Simulation summary

Within HSE06-D3(BJ)//r²SCAN+rVV10, the reaction Ru(dmbd)(CO)3 → Ru(dmbd)(CO)2* + CO (Ru(dmbd)(CO)3 = tricarbonyl(2,3-dimethylbutadiene)ruthenium) at a full inhibitor layer of bis(dimethylamino)dimethylsilane (bound by SiMe2(NMe2)2 + H* → SiC4H12N* + C2H7N; 2.1 per nm²) on amorphous SiO2 with 4.1 OH per nm² (1.45 nm² cell) (remark: not checked against measurements; one patch of a glass that a learned potential made; the slab has a lower form) is found to have a transition-state energy referenced to the reactants at infinite separation of 1.56 eV, an activation barrier from the adsorbed state of 2.32 eV, an energy of the adsorbed products relative to the separated reactants of 1.32 eV and a ΔE, separated reactants → separated products of 1.47 eV. Within r²SCAN+rVV10, the reaction HfI4 → HfI4* (between the inhibitors) at a full inhibitor layer of bis(dimethylamino)dimethylsilane (bound by SiMe2(NMe2)2 → SiC4H12N* + C2H6N*; 1.3 per nm²) on W(110) (clean surface) (1.48 nm² cell) (remark: not checked against measurements; the inhibitors move aside, over an unknown barrier; the top may be a constrained point on the way into the layer) is found to have a transition-state energy referenced to the reactants at infinite separation of 0.39 eV and an activation barrier from the adsorbed state of 0.97 eV. The reaction [CHO2]* + HfCl4 → Cl* + [CHO2]HfCl3 at a full inhibitor layer of HCOOH (bound by HCOOH + NH2* → CHO2* + NH3; 4.3 per nm²), less one molecule per cell, on NH2/NH-terminated amorphous Si3N4 (4.3 NH2/nm², 4.3 NH/nm²) (1.16 nm² cell) was studied in ωB97M-V//r²SCAN+rVV10 (remark: not checked against measurements; an unconfirmed saddle; its edge-sharing tetrahedra may be unusually reactive; one patch of a glass that a learned potential made; the slab has a lower form), where its transition-state energy referenced to the reactants at infinite separation equals -0.43 eV and its activation barrier from the adsorbed state equals 1.24 eV. Within rev-vdW-DF2//r²SCAN+rVV10, the reaction [C2H5O]* + HfCp(NMe2)3 → NMe2* + [C2H5O]Hf(C5H5)(NMe2)2 (HfCp(NMe2)3 = (cyclopentadienyl)tris(dimethylamido)hafnium) at a full inhibitor layer of ethanol (bound by EtOH → C2H5O* + ½ H2; 5.7 per nm²) on Ru(0001) (clean surface) (1.57 nm² cell) (remark: not checked against measurements; a lower path may exist; an inhibitor lifts off the surface, over an unknown barrier; from a constrained structure, not a true saddle) is found to have a transition-state energy referenced to the reactants at infinite separation of 1.38 eV and an activation barrier from the adsorbed state of 1.93 eV.